First-principles data

Crystal & Symmetry & System & Method & Electron work function [eV] \\
\hline
WZnAl$_{2}$(1 0 0) surface & I$\bar{4}$m2 & thickness t = 9.2 Å & DFT-r2SCAN & 4.36 \\
Ta3Mo & Immm & (010) surface, 6.9 Å film & r²SCAN+SOC & 4.84 \\